Simulation summary

| compound | case | theory | remark | mean reaction energy per molecule [eV] | reaction energy of putting back the most weakly held molecule [eV] |
|---|---|---|---|---|---|
| clean W(110) surface | full inhibitor layer of benzaldehyde (bound by benzaldehyde → C7H5O* + ½ H2), 1.48 nm² cell, 2.0 molecules per nm² | rev-vdW-DF2//r²SCAN+rVV10 | r2SCAN+rVV10 missed its lab check on layers' densities and losses | -3.50 | -3.44 |
| bare Mo(110) | full inhibitor layer of hexanethiol (bound by HexSH → C6H13* + S* + ½ H2), 1.54 nm² cell, 2.6 molecules per nm² | rev-vdW-DF2//r²SCAN+rVV10 | r2SCAN+rVV10 missed its lab check on layers' densities and losses; the first product reacted further; this form may be reached only by further steps | -4.20 | -3.98 |
| amorphous WO3 with 4.1 OH per nm² (a model of tungsten's native oxide) | full inhibitor layer of (dimethylamino)trimethylsilane (bound by SiMe3(NMe2) + H* → SiC3H9* + C2H7N), 1.46 nm² cell, 2.7 molecules per nm² | ωB97M-V//r²SCAN+rVV10 | r2SCAN+rVV10 missed its lab check on layers' densities and losses; one patch of a glass that a learned potential made; sensitive to the site | -0.99 | -0.41 |
| clean Cu(111) surface | full inhibitor layer of p-toluidine (bound by toluidine → C7H8N* + ½ H2), 1.48 nm² cell, 4.0 molecules per nm² | rev-vdW-DF2//r²SCAN+rVV10 | r2SCAN+rVV10 missed its lab check on layers' densities and losses | -0.25 | -0.46 |
| OH-terminated amorphous Al2O3 (7.2 OH nm⁻²) | full inhibitor layer of pyrrole (bound by pyrrole + OH* → C4H4N* + H2O), 1.11 nm² cell, 2.7 molecules per nm² | rev-vdW-DF2//r²SCAN+rVV10 | r2SCAN+rVV10 missed its lab check on layers' densities and losses; one patch of a glass that a learned potential made; sensitive to the site; the slab has a lower form; this layer may not form | 0.21 | 0.24 |
| OH-terminated amorphous SiO2 (4.1 OH nm⁻²) | full inhibitor layer of 1-hexene (bound by BuCHCH2 + H* → C6H13*), 1.45 nm² cell, 3.4 molecules per nm² | rev-vdW-DF2//r²SCAN+rVV10 | r2SCAN+rVV10 missed its lab check on layers' densities and losses; one patch of a glass that a learned potential made; the slab has a lower form; this layer may not form | -0.97 | -0.95 |
| TiN(100) (clean surface) | full inhibitor layer of butyltrihydroxysilane (bound by Si(nBu)(OH)3 → SiC4H11O3* + ½ H2), 1.78 nm² cell, 5.6 molecules per nm² | r²SCAN+rVV10 | this method missed its lab check on layers' densities and losses; its electronic state is in doubt | -3.11 | -3.31 |
| a-Si3N4 slab terminated by NH2 (4.3 nm⁻²) and NH (4.3 nm⁻²) | full inhibitor layer of benzoic acid (bound by PhCOOH + NH2* → C7H5O2* + NH3), 1.16 nm² cell, 4.3 molecules per nm² | ωB97M-V//r²SCAN+rVV10 | r2SCAN+rVV10 missed its lab check on layers' densities and losses; one patch of a glass that a learned potential made; the slab has a lower form | -0.89 | -0.78 |
| clean Pt(111) surface | full inhibitor layer of butanethiol (bound by BuSH → C4H9S* + ½ H2), 1.67 nm² cell, 5.4 molecules per nm² | optB88-vdW//r²SCAN+rVV10 | r2SCAN+rVV10 missed its lab check on layers' densities and losses | -1.53 | -1.38 |
| clean Ru(0001) surface | full inhibitor layer of pinacolborane (bound by HBpin → BC6H12O2* + ½ H2), 1.57 nm² cell, 2.5 molecules per nm² | rev-vdW-DF2//r²SCAN+rVV10 | r2SCAN+rVV10 missed its lab check on layers' densities and losses | -1.11 | -0.87 |
| Cu2O(100) with 5.6 bridging OH/nm² (model of native copper oxide) | full inhibitor layer of bis(dimethylamino)dimethylsilane (bound by SiMe2(NMe2)2 + H* → SiC4H12N* + C2H7N), 1.43 nm² cell, 1.4 molecules per nm² | rev-vdW-DF2//r²SCAN+rVV10 | r2SCAN+rVV10 missed its lab check on layers' densities and losses | -1.11 | -1.17 |
| NiAl(110) (clean surface) | full inhibitor layer of aniline (bound by aniline → C6H6N* + ½ H2), 0.92 nm² cell, 4.3 molecules per nm² | optB88-vdW//r²SCAN+rVV10 | r2SCAN+rVV10 missed its lab check on layers' densities and losses | -0.75 | -0.88 |
| OH-terminated amorphous HfO2 (6.7 OH nm⁻²) | full inhibitor layer of iodoethane (bound by EtI → C2H5* + I*), 1.19 nm² cell, 1.7 molecules per nm² | ωB97M-V//r²SCAN+rVV10 | r2SCAN+rVV10 missed its lab check on layers' densities and losses; one patch of a glass that a learned potential made | -1.41 | -1.46 |
| OH-terminated amorphous InGaZnO4 (6.9 OH nm⁻²) | full inhibitor layer of (dimethylamino)trimethylsilane (bound by SiMe3(NMe2) + H* → SiC3H9* + C2H7N), 1.16 nm² cell, 3.4 molecules per nm² | HSE06-D3(BJ)//r²SCAN+rVV10 | r2SCAN+rVV10 missed its lab check on layers' densities and losses; one patch of a glass that a learned potential made; the slab has a lower form | -0.97 | -0.66 |
| clean Co(0001) surface | full inhibitor layer of butylphosphonic acid (bound by BuPO3H2 → PC4H10O3* + ½ H2), 1.47 nm² cell, 5.4 molecules per nm² | r²SCAN+rVV10 | this method missed its lab check on layers' densities and losses | -2.03 | -1.69 |
| OH-terminated amorphous Ta2O5 (4.7 OH nm⁻²) | full inhibitor layer of butylphosphonic acid (bound by BuPO3H2 + OH* → PC4H10O3* + H2O), 1.27 nm² cell, 4.7 molecules per nm² | ωB97M-V//r²SCAN+rVV10 | r2SCAN+rVV10 missed its lab check on layers' densities and losses; one patch of a glass that a learned potential made; sensitive to the site; the slab has a lower form | -1.28 | -1.13 |
| hexagonal La2O3(0001) surface with a hydroxyl density of 10.0 OH/nm² | full inhibitor layer of (dimethylamino)trimethylsilane (bound by SiMe3(NMe2) + H* → SiC3H9* + C2H7N), 1.20 nm² cell, 2.5 molecules per nm² | HSE06-D3(BJ)//r²SCAN+rVV10 | r2SCAN+rVV10 missed its lab check on layers' densities and losses; the slab has a lower form; this layer may not form | -1.36 | -1.39 |
| amorphous MoO3 slab with a surface OH density of 4.1 per nm², modeling the native oxide on molybdenum | full inhibitor layer of aniline (bound by aniline + OH* → C6H6N* + H2O), 1.46 nm² cell, 2.7 molecules per nm² | r²SCAN+rVV10 | this method missed its lab check on layers' densities and losses; one patch of a glass that a learned potential made; this layer may not form | 0.06 | 0.07 |